Calculated properties

AuCl [I4₁/amd], +3% biaxial (001) strain at constant perpendicular cell length | DFT-r2SCAN | E_strain: 3.885 meV/atom | average of the two in-plane principal stresses (tension taken as positive): 0.903 GPa
Ti3Pt [Pm-3n], -1% biaxial strain in the (111) plane | DFT-PBEsol | minimum optical phonon frequency ω_min at the Γ point (imaginary modes negative): 117.1 cm-1
BaAg₂Al [R3̄m] | DFT-HSE06 | minimum optical phonon frequency ω_min at the Γ point (imaginary modes negative): 54.64 cm-1
HgMn₃STe₃ [Amm2] | DFT-HSE06 (remark: not the ground state) | V/N: 31 Å^3/atom
ZrTiPt₂Si₂ [P4̄m2] | B1WC | theoretical min. direct gap: 2.022 eV
Sn3Si4C3 [Cm] | DFT-HSE06 | V/N: 16 Å^3/atom
Sr₂SnPbSi [Pm], biaxially strained by -1.2% in the (010) plane | DFT-PBEsol | DOS near E_F (about ±0.2 eV): 0.374 states/eV per atom | E_strain: 2.441 meV/atom | average of the two in-plane principal stresses (tension taken as positive): -1.144 GPa
BaCa [Cmmm] | DFT-r2SCAN | V/N: 53 Å^3/atom
In2NAs [P3m1] | DFT-r2SCAN | V/N: 21 Å^3/atom
Ti₃ZnGa₃Ge₂ [P6̄2m], lattice fixed to that of Sc₃ZnGa₃Ge₂ | DFT-HSE06 | DOS near E_F (about ±0.2 eV): 0.486 states/eV per atom
PbCdBr₂I₂ [C2/m], sheared by +2.25% between the [010] and [001] axes | HSE06+D3 | average nearest-neighbour interatomic distance: 2.921 Å | shortest I–neighbor distance in the first coordination shell: 2.986 Å | d_max from I to its first coordination shell: 3.234 Å
CdHg₂S₃ [P1] | PET-OMat-S+D3(BJ) (machine-learned potential) | V/N: 23 Å^3/atom
Pb2SnBr6 [R-3m] | DFT (LDA) | elastic stiffness constant C13: 13.84 GPa | elastic stiffness constant C33: 21.25 GPa | elastic stiffness constant C44: 8.57 GPa | ν_VRH: 0.314
K₂YbCl₄ [I4/mmm] | DFT-r2SCAN | minimum optical phonon frequency ω_min at the Γ point (imaginary modes negative): -38.90 cm-1
ZrVC [C2/m], lattice fixed to that of ZrTiC | DFT-r2SCAN | DOS near E_F (about ±0.2 eV): 0.819 states/eV per atom | direction-averaged Drude plasma frequency: 2.649 eV | orientationally averaged ρλ figure of merit: 17.48 10⁻¹⁶ Ω m²
Al₂In₂PAs₃ [C2/m] | DFT (LDA) | DOS near E_F (about ±0.2 eV): 0.427 states/eV per atom
TaTiW₂ [Imm2] | DFT-PBEsol | compression modulus: 227 GPa
KRbAgRhF₆ [F4̄3m] | DFT-PBEsol | Debye temperature (elastic): 226.1 K
Na₄Be₄AsP₃ [I4mm], pressure: 6 GPa | r²SCAN+D4 | V/N: 15 Å^3/atom
alpha-Ta₂C, biaxially strained by -0.8% in the (112̄0) plane | DFT-r2SCAN | lattice parameter a: 3.096 Å | lattice parameter c: 4.902 Å | D_calc: 15.16 g/cm^3 | average nearest-neighbour interatomic distance: 2.174 Å | shortest C–neighbor distance in the first coordination shell: 2.174 Å | d_max from C to its first coordination shell: 2.188 Å; vs expt.: unstrained Ta2C (P-3m1): a = 3.097, c = 4.94 Å, density 15.1 g/cm³ (298 K)
ZrRuAl₂ [F4̄3m] | GW (G₀W₀@r²SCAN) | theoretical VBM–CBM gap: 0.3 eV
kutnahorite (CaMnC₂O₆) | DFT-HSE06 | lattice parameter a: 4.887 Å | lattice parameter c: 16.45 Å | D_calc: 3.149 g/cm^3 | average nearest-neighbour interatomic distance: 1.482 Å | mean interatomic distance between carbon and its 3 nearest neighbouring atoms: 1.280 Å; vs expt.: a = 4.873, c = 16.349 Å (kutnahorite (dolomite type)), density 3.12 g/cm³ (kutnohorite)
Sc2ZrSe4 [Cmmm] | DFT-HSE06 | theoretical VBM–CBM gap: 0.0 eV
MgPt₂In [P4/mmm], lattice fixed to that of MgNi₂In | DFT-r2SCAN | basal-plane resistivity scaling figure of merit (ρ_0λ): 8.155 10⁻¹⁶ Ω m² | out-of-plane (c-axis) ρλ product: 8.500 10⁻¹⁶ Ω m²